hydroxylated wurtzite ZnO(0001) (5.6 bridging OH/nm²), surface Zn atom (bonded to 4 O; 1.3 Å below the adsorbate-free surface's top heavy atom) beside intact adsorbed HCOOH, θ = 0.92 nm⁻² | r²SCAN ΔSCF on r²SCAN+rVV10 geometries (remark: the slab has an unscreened polarization field; at best metastable, as a reacted form is lower; a bond of the surface opens) | final-state term of ΔEB(Zn 2p3/2) relative to the substrate peak: 0.22 eV
amorphous In-Ga mixed oxide with a molar In-to-Ga ratio of 1:2, In atom (neighbours O at 2.06, 2.11, 2.13, 2.15 and 2.22 Å; nearest metal Ga at 2.99 Å), undefected host, quenched structure no. 5 | r²SCAN ΔSCF (remark: not checked against measurements; a learned potential made the glass) | In 3d binding energy relative to the average for indium in the defect-free film: 0.24 eV
InP, pair made of a P vacancy and a H interstitial defect, charge +1, spin 1/2, about Cs symmetry, nucleus: In with 4 P at 2.55 to 2.56 Å, 4.23 Å from the atom with the most spin, mean of 2 alike | DD-PBE0 on HSE06 geometries (remark: this charge is never the stable one) | net spin within the atom's Voronoi cell: 0.019 electrons
amorphous 1:1:2 indium-gallium-zinc oxide, O atom (bonded to 1 In and 2 Ga; 2.58 Å from the defect) at an O vacancy (charge 0; the missing O was bonded to 1 In, 1 Ga and 2 Zn; nearest metals Ga at 1.6 Å, In at 1.6 Å, Zn at 2.7 Å, Zn at 2.9 Å and Ga at 3.1 Å) | r2SCAN (remark: not checked against measurements; a learned potential made the glass; with the core hole its sign may differ) | O 1s BE shift (initial state only) vs. mean O BE of the defect-free film: 0.11 eV | O 1s binding energy shift in the initial-state approximation, relative to the same atom without the defect: -0.12 eV
silanol-terminated SiO2 (α-cristobalite, (101) face) with 4.9 single ≡Si–OH sites per nm², N atom (in C16H41HfN4; bonded to 2 C and Hf; N-C 1.46 Å, N-Hf 2.11 Å) of reacted Hf(NEt2)4 (turned into C16H41HfN4 (with H from the slab, on O)), θ = 0.61 nm⁻² | HSE06 ΔSCF on r²SCAN+rVV10 geometries (remark: not checked against measurements; other products may be lower) | core-level N 1s binding-energy shift relative to N bonded to 2 C and Hf in gaseous Hf(NEt2)4: -0.56 eV
Si0.5Ge0.5(100)-(2×1):H surface with one H bonded to each dimer atom, recoil ejection of GeH from the surface, COM kick to GeH along the outward normal, 3 Ge-Si bonds to slab, group's Ge at depth 1.49 Å from topmost atom, A_cell = 1.22 nm², T = 0 K | r²SCAN molecular dynamics (remark: not checked against measurements) | threshold recoil energy: 9.57 eV | ratio of threshold recoil energy to frozen-atom removal energy: 1.49
WS2, S recoil, 2H, 3-fold W-coordinated PKA, 150 atoms, T = 0 K, r2SCAN+rVV10 lattice constants, PKA direction [0.7 0.3 -1 0.48] at 31° to a bond, impact parameter 0.8 Å on the S atom 4.4 Å ahead | r²SCAN molecular dynamics (remark: not checked against measurements; from the kinematics of one head-on collision with a free atom) | kinematic threshold energy Eth of incident H ions for any lasting lattice damage: 455 eV | kinematic threshold energy Eth of incident He ions for any lasting lattice damage: 136 eV | kinematic threshold energy Eth of incident B ions for any lasting lattice damage: 71.3 eV | kinematic threshold energy Eth of incident F ions for any lasting lattice damage: 57.6 eV | kinematic threshold energy Eth of incident Ar ions for any lasting lattice damage: 54.5 eV | kinematic threshold energy Eth of incident As ions for any lasting lattice damage: 64.1 eV
4H-SiC, substitutional Be impurity at the Si site, 4H polytype, charge -1, spin 1/2, on the hexagonal site of Si, about Cs symmetry, nucleus: C with 4 Si at 1.89 to 1.90 Å, 2.95 Å from the atom with the most spin, mean of 2 alike | DD-PBE0 on HSE06 geometries | isotropic ¹³C hyperfine coupling constant: 11.2 MHz | dipolar ¹³C hyperfine coupling constant T (A∥ = a_iso + 2T): 5.68 MHz | net spin within the atom's Voronoi cell: 0.050 electrons
GaN (P6_3mc), As substituting for N at an a-type threading edge dislocation (TED), Burgers vector 1/3⟨11-20⟩, line along [0001], glide plane (1-100), core structure: 8 ring, one defect per 10.4 Å of line | r2SCAN | shortest bond length of As at the dislocation core in the 0 charge state: 1.98 angstrom | Löwdin atomic charge of As at the dislocation core (defect charge state 0): 0.30 e | distance of the lowest-energy site from the dislocation core centre, charge state 0: 2.0 angstrom | excess Voronoi volume, in the undecorated dislocation core, of the lowest-energy site for defect charge 0: 4.4 %
Au adatom at a close-packed step edge on Au(100) | transition-state theory on RPBE with r²SCAN+rVV10's prefactor (remark: the same calculation in r2SCAN+rVV10 missed its lab check on barriers) | jump rate per path parallel to the step at its foot, 25 °C: 6.3e+06 s⁻¹ | jump rate per path parallel to the step at its foot, 100 °C: 8.4e+07 s⁻¹ | jump rate per path parallel to the step at its foot, 250 °C: 1.6e+09 s⁻¹ | jump rate per path parallel to the step at its foot, 400 °C: 8.3e+09 s⁻¹
Nb-doped α-Ga2O3 (space group R-3c), 1.56% Nb on the Ga sublattice, 6.5×10²⁰ cm⁻³, periodic neutral impurities, r2SCAN lattice of the undoped host, spin-orbit coupling neglected | TASK on r²SCAN geometries (remark: not checked against measurements) | fraction of the conduction band edge state on niobium: 0.2 % | conduction band edge spin splitting (minority minus majority): 0.017 eV
polar orthorhombic (Pca21) Hf0.5Zr0.5O2 with Zn on 3.12% of the cation sites and compensating vacancies on 1.56% of the O sites, (111) film at -2% biaxial strain, one quasi-random Zr16Hf15ZnO63 cell, uniform polarization reversal with the polar and spacer layers swapping roles | PBEsol (remark: not checked against measurements) | polarization switching barrier: 44.7 meV per formula unit | total energy change on polarization reversal with the dopant configuration frozen: 26.1 meV per formula unit | Ps = ΔP/2 along the c axis: 54.0 μC/cm2
the gas-phase reaction AlMeCl2 + HF → AlFCl2 + CH4 | transition-state theory on ωB97M(2)//PBE0-D3(BJ) (remark: not checked against measurements; the reactants first form a complex; the barrier from the reactants' complex may be much higher) | log10 of the reaction frequency per molecule (s⁻¹) in 100 Pa of co-reactant at 200 °C: 3.4 | log10 of the reaction frequency per molecule (s⁻¹) in 100 Pa of co-reactant at 300 °C: 3.2 | log10 of the reaction frequency per molecule (s⁻¹) in 100 Pa of co-reactant at 400 °C: 3.1
initial complex formed between In(OH)2Cl and H2O in the gas phase before protolytic cleavage to In(OH)3 and HCl, calculated as a singlet | ωB97X-D3(BJ) | ΔS with respect to the free reactants at 298 K and 1 bar: -127.8 J/(mol K) | Hirshfeld fragment charge (first reactant): -0.20 e
bare Ta(110), ordered monolayer of the carboxylic acid C8H8O2 (R-COOH → RCOO* + ½ H2, R = benzyl), 5.21 molecules per nm², 2 per cell | rev-vdW-DF2 (remark: this kind of calculation missed its lab check; such changes were mostly too negative; a carboxylate has bent over, and binds through its carbon too) | change in work function after coating (Δφ): -1.13 eV
amorphous In-Ga oxide (In:Ga = 2:1), O atom (neighbours In at 2.06 Å (which has 5 O), In at 2.15 Å (6 O), In at 2.28 Å (6 O), In at 2.42 Å (6 O)), defect-free, quenched sample 8, 1 eV broadening, energy scale calibrated to ZnO's measured peak | LAK with a full core hole on r²SCAN geometries (remark: such values missed their lab check; a learned potential made the glass) | E_onset (O K-edge, σ = 0.25 Mb): 531.44 eV | O K-edge XAS centroid (528–548 eV): 538.07 eV | 1st peak energy in O K-XANES (of 3 peaks): 533.0 eV | O K-edge absorption peak energy (2nd of 3 peaks): 538.8 eV | energy of the 3rd of 3 peaks in the O K-edge XAS spectrum: 541.3 eV
Si, pair made of an Al substitutional and an In substitutional, N↑ − N↓ equivalent to 0 μB at q = 0 and 1 μB at q = -1 | r2SCAN (remark: such energies were too low in their lab check) | vertical transition energy for radiative electron capture, initial charge state 0: 0.21 eV | vertical optical transition energy for electron ionization at q = -1: 0.51 eV | vertical emission energy for radiative capture of a hole by the defect in charge state -1: 0.26 eV | vertical photoionization energy for hole emission from charge state 0: 0.56 eV
m-ZrO2, pair made of a substitutional F impurity at the O site and a substitutional Mg impurity at the Zr site, charge 0, spin 1/2, on the O site with 3 Zr at a mean 2.09 Å, about C1 symmetry, nucleus: Mg with 1 F at 2.06 Å and 6 O at 2.14 to 2.45 Å, part of the defect, 2.18 Å from the atom with the most spin | PBEsol on HSE06 geometries (remark: this charge is never the stable one; the isotropic part lacks core polarization) | A_iso(²⁵Mg): 2.07 MHz | anisotropic ²⁵Mg hyperfine coupling constant b (A∥ = a + 2b): -0.19 MHz
amorphous 1:2:1 indium-gallium-zinc oxide, O atom (bonded to 1 In, 2 Ga and 1 Zn; 3.31 Å from the defect) at an O vacancy (charge +2; the missing O was bonded to 1 In, 2 Ga and 1 Zn; nearest metals In at 2.2 Å, Ga at 2.3 Å, Ga at 2.3 Å, Zn at 2.4 Å and Ga at 3.2 Å) | r2SCAN (remark: not checked against measurements; a learned potential made the glass; includes a lasting rearrangement of the glass; without the cell's charged background, about 0.2 eV higher per unit of positive charge; with the core hole its sign may differ) | O 1s BE shift (initial state only) vs. mean O BE of the defect-free film: 0.57 eV | O 1s binding energy shift in the initial-state approximation, relative to the same atom without the defect: 0.66 eV
cubic ZnS, S-on-Zn antisite, N↑ − N↓ equivalent to 1 μB at q = +1 and 0 μB at q = 0 | HSE06 (remark: the carrier changes its orbital on the way; from an extrapolated curve; such barriers missed their lab check, and real ones can be far lower) | height of the crossing point above the initial-state minimum in the configuration coordinate diagram, hole capture at q = 0: 0.00 eV
reaction Ru(acac)2(CO)2* → Ru(acac)(CO)2* + acac* on Ru(10-15) precovered with 1.2 acac per nm², 1.69 nm² cell, acac: acetylacetonate | rev-vdW-DF2 (remark: DFT didn't follow the whole path) | d(Ru–O) at the transition state for the bond being cleaved: 2.15 angstrom | magnitude of the imaginary vibrational wavenumber at the saddle point, slab kept rigid: 85 1/cm | total net Bader charge of the adsorbed species in the TS geometry: -1.25 e | E_ZPE(TS) − E_ZPE(IS): -0.01 eV
beta-Ga2O3, pair made of a substitutional Be impurity at the Ga site and a substitutional Sn impurity at the Ga site, charge +1, spin 1/2, on the Ga site with 4 O at a mean 1.84 Å and the Ga site with 6 O at a mean 2.00 Å, about Cs symmetry, nucleus: Ga with 6 O at 1.94 to 2.09 Å, 4.18 Å from the atom with the most spin, mean of 2 alike | HSE06 | nuclear quadrupole coupling constant (NQCC) of gallium-69: 9.81 MHz | quadrupole asymmetry parameter: 0.35 | net spin within the atom's Voronoi cell: 0.000 electrons
Ta_3 adsorbed on pristine rutile TiO2(110), lowest-energy structure found, unreacted with the surface | PBEsol (remark: the same calculation in r2SCAN+rVV10 missed its lab check; rests on an intact structure that is metastable against reacting with the surface; depends on the slab's thickness) | energy per atom above the bulk-metal reference: 2.00 eV | average energy per atom needed to remove all atoms of the cluster from the surface to vacuum as free atoms: 6.93 eV
gaseous VF4, name: vanadium tetrafluoride | G0W0@ωB97X-D3(BJ)//ωB97X-D3(BJ) (remark: not checked against measurements; a structure keeps a stray imaginary mode) | binding energy of occupied level 7 counted down from the HOMO, degenerate levels counted once: 37.1 eV